Computed values

## ZnTa2O6 (space group C2)
r²SCAN results
incompressibility: 116 GPa

## ordered Hg₀.₂Zn₀.₈Se₀.₆Te₀.₄ (space group R3m, No. 160)
PET-MAD-S 1.6 (machine-learned potential) results
Voigt–Reuss–Hill shear modulus: 24.06 GPa
isotropic Young's modulus in the Voigt–Reuss–Hill (VRH) scheme: 62.41 GPa
second-order elastic constant C11: 84.43 GPa
second-order elastic constant C12: 32.86 GPa
second-order elastic constant C13: 31.11 GPa
second-order elastic constant C33: 103.7 GPa

## GaPtBa (space group P6̄m2, No. 187)
r²SCAN results
bulk resistivity × MFP, basal plane: 14.02 10⁻¹⁶ Ω m²
ρλ figure of merit for c-axis transport: 21.09 10⁻¹⁶ Ω m²

## FeVF6 (space group Fm-3m)
PET-OMat-S (machine-learned potential) results
remark: not the ground state; without LO-TO splitting
ω_max(Γ): 592 cm^-1

## AuCaC₂ (space group Amm2, No. 38)
HSE03 results
computed band-gap energy: 0.0 eV

## CaMg2P2O8 (space group R-3)
GGA-PBEsol results
remark: without LO-TO splitting
ω_max(Γ): 1162 cm^-1

## BiSb3Se6 (space group Cm)
r2SCAN+D3(BJ) results
lowest q = 0 optical phonon frequency ν_opt (minus sign if imaginary): 43.02 cm^-1

## LiNaGeF₆ (space group P312, No. 149)
GGA-PBEsol results
lowest q = 0 optical phonon frequency ν_opt (minus sign if imaginary): 117.3 cm^-1
ε∞ (isotropic average): 1.975
mean long-wavelength refractive index: 1.405
optical anisotropy Δn (ne − no): -0.027